the Σ19 (532)[-111] symmetric tilt grain boundary in CsCl-type IrAl / PBEsol + SOC + Landauer transport (remark: the same calculation in r2SCAN missed its lab check on pure metals' clean boundaries; may not be converged) / specific resistance 7.11 fΩ m² / mean electron reflection probability 68.6 % / Landauer conductance per area 0.09649 ×10¹⁵ S/m²
the Σ19 (532)[-111] symmetric tilt grain boundary in fcc Au / r2SCAN + Landauer transport (remark: this method missed its lab check) / specific resistance 0.245 fΩ m² / mean electron reflection probability 17.6 % / Landauer conductance per area 0.7185 ×10¹⁵ S/m²
rock-salt TiN(001) / CsCl-type RuAl(110) junction, listed from the bottom up, matched at 4:3 surface cells, strained by up to 2.9%, each crystal's close-packed rows turned from the last one's by 11° / r2SCAN + Landauer transport (remark: this method missed its lab check on sharp joins of pure metals; an idealized interface; it has moments that may be an artifact) / specific resistance 2.11 fΩ m² / mean electron reflection probability (incident from the lower TiN) 69.7 % / mean electron reflection probability (incident from the upper RuAl) 74.7 % / Landauer conductance per area 0.3416 ×10¹⁵ S/m²
substitutional Al on Ni sites at the Σ27 (1 -4 1)/(-11 -4 5) asymmetric grain boundary (35.4°) of CsCl-type NiAl, lowest arrangement found, 1.92 antisite atoms per nm² / LAK + Landauer transport (remark: the same calculation in r2SCAN missed its lab check on pure metals' clean boundaries) / specific resistance 0.714 fΩ m² / mean electron reflection probability (incident from the (1 -4 1) grain) 41.3 % / mean electron reflection probability (incident from the (-11 -4 5) grain) 42.8 % / Landauer conductance per area 0.5884 ×10¹⁵ S/m²
Mo2N (fcc metal with ordered N in half of its octahedral holes)(001) / bcc W(110) junction, listed from the bottom up, matched at 3:8 surface cells, strained by up to 2.7%, each crystal's close-packed rows turned from the last one's by 8° / LAK + Landauer transport (remark: the same calculation in r2SCAN missed its lab check on sharp joins of pure metals; an idealized interface; may not be converged) / specific resistance 2.63 fΩ m² / mean electron reflection probability (incident from the lower Mo2N) 68.1 % / mean electron reflection probability (incident from the upper W) 65.0 % / Landauer conductance per area 0.2527 ×10¹⁵ S/m²
the Σ53 (6-41)[11-2] symmetric tilt grain boundary in bcc W / LAK + Landauer transport (remark: the same calculation in r2SCAN missed its lab check) / specific resistance 1.54 fΩ m² / mean electron reflection probability 52.8 % / Landauer conductance per area 0.3427 ×10¹⁵ S/m²
the (22-43) twin boundary in WC-type TaN / LDA + Landauer transport (remark: the same calculation in r2SCAN missed its lab check on pure metals' clean boundaries; sensitive to the cell, as the crystal has few channels; its magnetic state is unsure) / specific resistance 60.6 fΩ m² / mean electron reflection probability 72.1 % / Landauer conductance per area 0.01189 ×10¹⁵ S/m²
Σ3 (110) twist grain boundary in bcc V / PBEsol + Landauer transport (remark: the same calculation in r2SCAN missed its lab check; its magnetic state is unsure) / specific resistance 0.428 fΩ m² / mean electron reflection probability 47.9 % / Landauer conductance per area 1.121 ×10¹⁵ S/m²
hcp ruthenium(0001) / MnP-structured NiSi(010), listed from the bottom up, matched at 13:3 surface cells, strained by up to 2.8%, each crystal's close-packed rows turned from the last one's by 3° / PBEsol + Landauer transport (remark: the same calculation in r2SCAN missed its lab check on sharp joins of pure metals; an idealized interface; a lower structure may exist) / specific resistance 1.67 fΩ m² / mean electron reflection probability (incident from the lower Ru) 79.1 % / mean electron reflection probability (incident from the upper NiSi) 37.6 % / Landauer conductance per area 0.3488 ×10¹⁵ S/m²
asymmetric 40.5° grain boundary (5 -14 3)/(-5 -13 6) (Σ23) in bcc Ta / PBEsol + SOC + Landauer transport (remark: the same calculation in r2SCAN missed its lab check) / specific resistance 0.822 fΩ m² / mean electron reflection probability (incident from the (5 -14 3) grain) 59.6 % / mean electron reflection probability (incident from the (-5 -13 6) grain) 59.2 % / Landauer conductance per area 0.7219 ×10¹⁵ S/m²
C11b MoSi2(110) / one sheet of graphene / C11b MoSi2(110) junction, listed from the bottom up, matched at 4:13:4 surface cells, strained by up to 1.1%, each crystal's close-packed rows turned from the last one's by 16° then 16°, taking the sheet's zigzag rows / PBEsol + Landauer transport (remark: the same calculation in r2SCAN missed its lab check on sharp joins of pure metals; an idealized interface; sensitive to the cell, as the crystal has few channels) / specific resistance 11.8 fΩ m² / mean electron reflection probability 59.3 % / Landauer conductance per area 0.05007 ×10¹⁵ S/m²
the Σ3 (110) twist grain boundary in fcc Ir / LAK + Landauer transport (remark: the same calculation in r2SCAN missed its lab check) / specific resistance 0.640 fΩ m² / mean electron reflection probability 55.9 % / Landauer conductance per area 0.8734 ×10¹⁵ S/m²
the hcp Ru(0001) / bcc Mo(110) junction, the lowest in energy of 3 small samples, listed from the bottom up, matched at 15:14 surface cells, strained by up to 1.4%, each crystal's close-packed rows turned from the last one's by 11°, with about 25% of the atoms exchanged at random between the two interfacial planes / r2SCAN + Landauer transport (remark: this method missed its lab check on sharp joins of pure metals; the mixing is imposed, and needn't be stable) / specific resistance 0.788 fΩ m² / mean electron reflection probability (incident from the lower Ru) 60.3 % / mean electron reflection probability (incident from the upper Mo) 43.9 % / Landauer conductance per area 0.6615 ×10¹⁵ S/m²
bcc W(110) / D513 Ni2Al3(11-20) junction, listed from the bottom up, matched at 9:2 surface cells, strained by up to 1.6%, each crystal's close-packed rows turned from the last one's by 12° / PBEsol + Landauer transport (remark: the same calculation in r2SCAN missed its lab check on sharp joins of pure metals; an idealized interface) / specific resistance 2.82 fΩ m² / mean electron reflection probability (incident from the lower W) 72.3 % / mean electron reflection probability (incident from the upper Ni2Al3) 60.8 % / Landauer conductance per area 0.2359 ×10¹⁵ S/m²
the Σ19 (116)[1-10] symmetric tilt grain boundary in rock-salt TiN / PBEsol + Landauer transport (remark: the same calculation in r2SCAN missed its lab check on pure metals' clean boundaries) / specific resistance 2.08 fΩ m² / mean electron reflection probability 70.8 % / Landauer conductance per area 0.3402 ×10¹⁵ S/m²
the Σ5 (310)[001] symmetric tilt grain boundary in θ-CuAl2 / PBEsol + Landauer transport (remark: the same calculation in r2SCAN missed its lab check on pure metals' clean boundaries; may include another fault beside the boundary) / specific resistance 0.449 fΩ m² / mean electron reflection probability 30.0 % / Landauer conductance per area 0.6697 ×10¹⁵ S/m²
the hcp Ru(0001) / 4 atomic planes of rock-salt TaC(001) / hcp Ru(0001) junction, listed from the bottom up, matched at 5:3:5 surface cells, strained by up to 2.5%, each crystal's close-packed rows turned from the last one's by 14° then 14° / r2SCAN + Landauer transport (remark: this method missed its lab check on sharp joins of pure metals; an idealized interface; a lower structure may exist) / specific resistance 1.71 fΩ m² / mean electron reflection probability 74.6 % / Landauer conductance per area 0.4358 ×10¹⁵ S/m²
asymmetric 48.9° grain boundary (1 -4 0)/(-10 -2 7) (Σ51) in CsCl-type OsAl / PBEsol + Landauer transport (remark: the same calculation in r2SCAN missed its lab check on pure metals' clean boundaries; a lower structure may exist) / specific resistance 1.72 fΩ m² / mean electron reflection probability (incident from the (1 -4 0) grain) 68.6 % / mean electron reflection probability (incident from the (-10 -2 7) grain) 70.4 % / Landauer conductance per area 0.4053 ×10¹⁵ S/m²
the asymmetric 44.4° grain boundary (1 -11 5)/(-1 -1 1) (Σ21) in fluorite NiSi2 / LAK + Landauer transport (remark: the same calculation in r2SCAN missed its lab check on pure metals' clean boundaries) / specific resistance 4.74 fΩ m² / mean electron reflection probability (incident from the (1 -11 5) grain) 70.7 % / mean electron reflection probability (incident from the (-1 -1 1) grain) 72.5 % / Landauer conductance per area 0.1511 ×10¹⁵ S/m²
(10-15)[1-210] symmetric tilt grain boundary of hcp Zr / LAK + Landauer transport (remark: the same calculation in r2SCAN missed its lab check) / specific resistance 2.35 fΩ m² / mean electron reflection probability 56.6 % / Landauer conductance per area 0.2407 ×10¹⁵ S/m²
hcp Ru(0001) / 7.3 C atoms per nm² / CsCl-type NiAl(110) junction, listed from the bottom up, matched at 13:7 surface cells, strained by up to 1.1%, close-packed rows parallel / PBEsol + Landauer transport (remark: the same calculation in r2SCAN missed its lab check on sharp joins of pure metals; an idealized interface; a lower structure may exist) / specific resistance 0.938 fΩ m² / mean electron reflection probability (incident from the lower Ru) 65.4 % / mean electron reflection probability (incident from the upper NiAl) 43.7 % / Landauer conductance per area 0.5817 ×10¹⁵ S/m²
bcc Mo(110) / MnP-type NiSi(010) junction, listed from the bottom up, matched at 12:3 surface cells, strained by up to 1%, each crystal's close-packed rows turned from the last one's by 22° / LAK + Landauer transport (remark: the same calculation in r2SCAN missed its lab check on sharp joins of pure metals; an idealized interface) / specific resistance 2.04 fΩ m² / mean electron reflection probability (incident from the lower Mo) 73.3 % / mean electron reflection probability (incident from the upper NiSi) 46.4 % / Landauer conductance per area 0.2935 ×10¹⁵ S/m²
W/W5Si3/W trilayer of bcc W(110) and approximately 10 Å of W5Si3 quenched from the melt, the lowest in energy of 3 small samples, listed from the bottom up, close-packed rows parallel / PBEsol + Landauer transport (remark: the same calculation in r2SCAN missed its lab check on sharp joins of pure metals; a learned potential made the glass; the film has at least partly crystallized) / specific resistance 3.13 fΩ m² / mean electron reflection probability 73.6 % / Landauer conductance per area 0.2350 ×10¹⁵ S/m²
Mo/TiN/Mo trilayer of bcc Mo(110) and approximately 10 Å of TiN quenched from the melt, the lowest in energy of 3 small samples, listed from the bottom up, close-packed rows parallel / LDA + Landauer transport (remark: the same calculation in r2SCAN missed its lab check on sharp joins of pure metals; a learned potential made the glass; the film has reacted with the leads; its magnetic state is unsure) / specific resistance 3.73 fΩ m² / mean electron reflection probability 81.9 % / Landauer conductance per area 0.2195 ×10¹⁵ S/m²